First-principles data

reaction Ru(cymene)(tmm)(g) + 14 HCOOH(g) → Ru(s) + 28 CO(g) + 24 H2(g), cymene: p-cymene, tmm: trimethylenemethane
functional: r2SCAN+rVV10//rev-vdW-DF2
remark: this method missed its lab check, putting depositions too far uphill
ZPE-uncorrected reaction energy (electronic energies only): 38.35 eV
Gibbs free energy of reaction at 200 °C and 1 bar partial pressure of each gas: 7.68 eV
Gibbs free energy of reaction at 300 °C and 1 bar partial pressure of each gas: 2.58 eV
Gibbs free energy of reaction at 400 °C and 1 bar partial pressure of each gas: -2.56 eV

Re solute atom at the [1$\bar{1}$0]-axis Σ3 symmetric tilt CSL boundary on the (112) plane of bcc Mo, most stable site, one solute atom per 0.73 nm²
functional: r²SCAN
distance from the Re solute to the nearest Mo atom: 2.68 Å
Q$_{Bader}$(Re solute): -0.81 e
V$_{Voronoi}$ of the Re solute: 15.7 Å3

normal Si-O bond near the interface of a-SiO$_{2}$ on a-InGaZnO$_{4}$, 0.4 Å into the amorphous InGaZnO4 from interface 1, total charge 0, reaction: among the atoms of Si-O + a free H atom, a step that breaks In-O, In-O and Zn-O and forms In-O, Zn-O, Zn-O and O-H
functional: LC-ωPBE
remark: one path at one site in one model; a more direct path may be much lower; not checked against measurements
forward activation energy: 0.31 eV

monoclinic HfO2 [P21/c], N on O's site next to interstitial H, charge +2, on the O site with 3 Hf at 2.04 to 2.14 Å, atom: O with 1 N at 1.49 Å and 3 Hf at 2.21 to 2.26 Å, 1.5 Å from the defect
functional: HSE06 ΔSCF on r2SCAN geometries
remark: such values missed their lab check
O 1s binding energy shift with respect to the corresponding site in the pristine bulk: 2.99 eV
O 1s BE shift referenced to the mean over O sites in the pristine host: 2.74 eV

rutile F$_{2}$Mg, substitutional P on the Mg site (P$_\text{Mg}$), with the pure elements as reservoirs
functional: r2SCAN with HSE06 band edges
remark: not checked against measurements
formation energy (E$_{F}$ = E$_{g}$/2): 7.91 eV
equilibrium charge state for a mid-gap Fermi level: 1 e

layer of P adatoms on the (111) surface of Ir, 1.03 nm² cell
functional: rev-vdW-DF2
WF at 7.8 per nm²: 5.24 eV
q$_{Bader}$ per adsorbate (average, 7.8 nm⁻²): 0.22 e
WF at 9.7 per nm²: 5.15 eV
q$_{Bader}$ per adsorbate (average, 9.7 nm⁻²): 0.21 e
WF at 11.6 per nm²: 5.00 eV
q$_{Bader}$ per adsorbate (average, 11.6 nm⁻²): 0.20 e

zinc blende GeSi, substitutional Pt on the Si site (Pt$_\text{Si}$)
functional: HSE06
ZPL for capture of a valence-band hole (initial charge state -1): 0.78 eV

otherwise H-saturated Si(001)(2×1) containing rebonded SB steps, reaction SiHCl(g) → SiHCl* (addition to dangling bonds; the Si atom bridges the two sites) at two neighbouring rebonded atoms at a step's foot (bare Si and bare Si), 4.73 nm² cell
functional: HSE06-D3(BJ)//r2SCAN+rVV10
remark: not checked against measurements; its electronic state is in doubt; one of the step's bonds has already formed
E$_{ads}$ before reaction (negative = bound): -2.32 eV

W(CH$_{3}$)$_{3}$(a) → W(CH$_{3}$)$_{2}$(a) + CH$_{3}$(a) on the tungsten (110) surface
functional: harmonic transition-state theory on r2SCAN+rVV10//rev-vdW-DF2
remark: the same calculation in rev-vdW-DF2 missed its lab check on barriers
log10 k$_{f}$(200 °C) in s⁻¹: 10.6
log10 k$_{f}$(300 °C) in s⁻¹: 10.9
log10 k$_{f}$(400 °C) in s⁻¹: 11.2
common logarithm of the rate constant of the back reaction in s⁻¹ per site, at 300 °C and unit coverages: 1.4

Al-site P at the [001] symmetric tilt Σ5 (310) boundary in the L1₂ intermetallic Al$_{3}$Sc, one solute atom per 1.06 nm²
functional: RPBE
remark: not checked against measurements
Δ(2γ_int) per solute atom in the Rice-Wang model, solute in the as-cleaved position (negative = embrittling): -0.12 eV

aqueous oxidation of the Si-Si bond of SiH2(OH)-SiH2PH2 (a cluster model of phosphorus-doped silicon) by HO2⁻, 3 further explicit waters, etchant at 1 mol/L, multistep oxidation
functional: PBE0-D3(BJ)/SMD//B3LYP-D4
remark: this method missed its lab check
Gibbs free energy barrier at 25 °C (largest rise from the reactants or any preceding minimum): 40.6 kJ mol⁻¹
per-bond log10 TST rate (rate in s⁻¹) for 1 M etchant at T = 25 °C: 5.7

gas-phase dissociation SeMeBr → SeMe + Br
functional: CCSD(T)//ωB97X-D3(BJ)
remark: not checked against measurements
bond dissociation energy D_0: 2.14 eV

W at the Se position paired with a vacancy of Se across the layer in a free-standing 2H-WSe$_{2}$ monolayer
functional: r2SCAN+rVV10 + SOC
remark: such values missed their lab check
E(-/0) - E$_{VBM}$: 1.22 eV
E$_{CBM}$ - E(-/0): 0.20 eV
Fermi-level position of the 0/-1 charge-state transition, with the vacuum level as zero: -3.87 eV

a-Si$_{3}$N$_{4}$ with 4.3 NH$_{2}$/nm² and 4.3 NH/nm², reaction [C2H3O2]* + Mo(PhEt)2 → [C2H3O2]Mo(PhEt)* + PhEt (Mo(PhEt)2 = bis(ethylbenzene)molybdenum) at a full inhibitor layer of acetic acid (bound by AcOH + NH2* → C2H3O2* + NH3; 4.3 per nm²), 1.16 nm² cell, gas at 10 Pa
functional: transition-state theory on optB88-vdW//r2SCAN+rVV10
remark: not checked against measurements; from a constrained structure, not a true saddle; its edge-sharing tetrahedra may be unusually reactive; one patch of a glass that a learned potential made; the slab has a lower form; the top may be a constrained point on the way into the layer; with estimated vibrations
lg(k$_{rev}$/s⁻¹), T = 250 °C: 5.6
log10 of the reaction probability per impingement at T = 250 °C: -19.1

phosphorus-doped 4H-SiC (P6_3mc) containing 3.0×10²¹ cm⁻³ of substitutional P_Si (6.25% of that sublattice), periodic array of neutral dopants, site beside 4 C (quasi-cubic), at the undoped r2SCAN lattice, site symmetry 3m, no spin-orbit coupling
functional: LAK on r2SCAN geometries
remark: the same calculation in HSE06 missed its lab check; another form is close in energy, and other methods may prefer it
optical effective mass for the same electron doping modeled by a rigid Fermi-level shift in the undoped host: 0.522 m_e
bare plasma energy for the same number of electrons in the rigid bands of the undoped host: 2.83 eV

cubic GaP [F$\bar{4}$3m], In_Ga at the (111) intrinsic stacking fault, charge 0, relative to its site in the bulk
functional: PBEsol on rescaled r2SCAN geometries (VASP)
remark: not checked against measurements
site energy at 0.4 Å from the fault center toward the cation face (hexagonal stacking): -0.034 eV
relative energy of the site in a hexagonally stacked layer 2.8 Å from the fault centre towards the anion-terminated face: -0.022 eV